Compound; Space group; Functional; Remark; Result
C2H12F5N6Sb; No. 12; HSE06 hybrid DFT; -; "calculated minimum direct energy gap 6.41 eV; calculated E_gap with SO coupling 6.27 eV; calculated smallest direct gap including spin–orbit coupling (SOC) 6.40 eV"
inverse perovskite LiSrH3; -; HSE06 hybrid DFT; -; "calculated minimum direct energy gap 3.94 eV; calculated E_gap with SO coupling 2.77 eV"
Na2Be2Si3O9; Pnma; HSE06 hybrid DFT; -; "calculated minimum direct energy gap 6.42 eV; calculated E_gap with SO coupling 6.42 eV"
NiGaTe2; I-42d; HSE06 hybrid DFT; -; calculated minimum direct energy gap 0.06 eV
K2SrCeF8; No. 119; r2SCAN meta-GGA; -; calculated minimum direct energy gap 3.05 eV
BaSrH2F6; No. 15; r2SCAN meta-GGA; -; calculated minimum direct energy gap 7.82 eV
pyrite-type MnTe2; Pa-3; HSE06 hybrid DFT; -; calculated minimum direct energy gap 0.67 eV
Tl3SrGa3I8; No. 166; r²SCAN+rVV10; -; "calculated minimum direct energy gap 1.76 eV; calculated E_gap with SO coupling 1.57 eV"
Li2Ba2PuO6; No. 166; r²SCAN+U; -; "calculated minimum direct energy gap 1.38 eV; calculated E_gap with SO coupling 1.14 eV"
Cs3YTa2O8; No. 164; HSE06 hybrid DFT; -; "calculated minimum direct energy gap 6.15 eV; calculated E_gap with SO coupling 6.03 eV; calculated smallest direct gap including spin–orbit coupling (SOC) 6.12 eV"
SrGa4O7; Pmn21; r2SCAN meta-GGA; -; calculated minimum direct energy gap 3.36 eV
CuBeF5; C2/c; r2SCAN meta-GGA; -; calculated minimum direct energy gap 2.02 eV
K2ZrAs2; Ibam; HSE06 hybrid DFT; -; "calculated minimum direct energy gap 1.26 eV; calculated E_gap with SO coupling 1.22 eV"
CuZnRuO4; No. 74; HSE06 hybrid DFT; -; calculated minimum direct energy gap 1.36 eV
La2Mn3Sb3O14; No. 12; r²SCAN+U; -; "calculated minimum direct energy gap 1.16 eV; calculated E_gap with SO coupling 1.04 eV"
K2TmSbTe4; No. 10; HSE06 hybrid DFT; 4f levels left out; "calculated minimum direct energy gap 1.79 eV; calculated E_gap with SO coupling 1.60 eV; calculated smallest direct gap including spin–orbit coupling (SOC) 1.61 eV"